DFT results

the Zr_Cu defect 2.5 Å below the Cu(110) surface was studied in rev-vdW-DF2, where its height h of Zr above the top atoms of the bare surface equals -2.33 Å, its off-center displacement of Zr equals 0.14 Å, its shortest Zr–Cu distance equals 2.57 Å, its Bader effective charge of Zr equals 1.36 e and its maximum host-atom displacement Δr_max equals 0.23 Å.